First-principles data

## Ba2Pd3O5 [Cmmm]
LAK results
density of states within about 0.2 eV of the Fermi level: 0.541 states/eV per atom

## Al₄CuNi₂ [R3m, #160]
DFT (r2SCAN) results
density of states within about 0.2 eV of the Fermi level: 0.422 states/eV per atom

## Ni₂Cu₂ScLa [P-3m1, #164]
revTPSS results
density of states within about 0.2 eV of the Fermi level: 0.630 states/eV per atom

## Hg₂ZrSb [I-4m2, #119], under biaxial strain of -2.4% in the (001) plane
r2SCAN+SOC results
density of states within about 0.2 eV of the Fermi level: 0.424 states/eV per atom
mean Fermi velocity: 4.988 10⁵ m/s

## PtNbSSe₃ [P3m1, #156]
DFT (LDA) results
density of states within about 0.2 eV of the Fermi level: 0.513 states/eV per atom

## Zr3Ir2Cu [P4/mmm]
MS0 results
density of states within about 0.2 eV of the Fermi level: 0.659 states/eV per atom

## Al₃CuIr₃ [R3m, #160], constrained to the Ni₃CuAl₃ lattice
DFT (r2SCAN) results
density of states within about 0.2 eV of the Fermi level: 0.529 states/eV per atom

## Sc5Cu4Al [P4/mmm], +3% uniaxial strain along [100]
HISS results
density of states within about 0.2 eV of the Fermi level: 0.497 states/eV per atom

## AlZr₅C₂ [P-6m2, #187]
optB88-vdW results
density of states within about 0.2 eV of the Fermi level: 0.443 states/eV per atom

## Fe2Mn3Pt2Ni [Pmm2], +1.5% biaxial strain in the (001) plane
DFT-PBEsol results
density of states within about 0.2 eV of the Fermi level: 1.058 states/eV per atom
spin polarisation near the Fermi level: 17.31 %
largest spin moment on one atom: 2.833 μB
energy relative to the unstrained cell: 2.640 meV/atom
mean in-plane stress, positive in tension: 2.451 GPa

## Al₆FeGe₂ [P-62m, #189]
DFT (LDA) results
density of states within about 0.2 eV of the Fermi level: 0.285 states/eV per atom

## Al₄RhCoIr [Amm2, #38], under biaxial strain of -1% in the (001) plane
BEEF-vdW results
density of states within about 0.2 eV of the Fermi level: 0.423 states/eV per atom
energy relative to the unstrained cell: 3.162 meV/atom
mean in-plane stress, positive in tension: -3.483 GPa

## CoSc₂As [Amm2, #38], under biaxial strain of -1.2% in the (010) plane
DFT (r2SCAN) results
density of states within about 0.2 eV of the Fermi level: 0.740 states/eV per atom
mean Fermi velocity: 2.172 10⁵ m/s
energy relative to the unstrained cell: 3.151 meV/atom
mean in-plane stress, positive in tension: -2.204 GPa

## Ni₃Cu₃Co [Imm2, #44]
DFT-PBEsol results
density of states within about 0.2 eV of the Fermi level: 0.981 states/eV per atom
spin polarisation near the Fermi level: -52.29 %
largest spin moment on one atom: 1.657 μB

## HfTiScN [P-3m1, #164]
hybrid DFT (HSE06) results
density of states within about 0.2 eV of the Fermi level: 0.579 states/eV per atom

## In₃Pd₂RhY₂La [Amm2, #38]
WC results
density of states within about 0.2 eV of the Fermi level: 0.732 states/eV per atom